Simulation summary

Within MACE-MPA-0 (machine-learned potential), BiPb$_2$NbO$_6$ (Amm2, #38) is found to have an average volume per atom of 17.6 Å³ per atom.
Within PBEsol, Al3B5N8 (Cm) is found to have an average volume per atom of 7.5 Å³ per atom.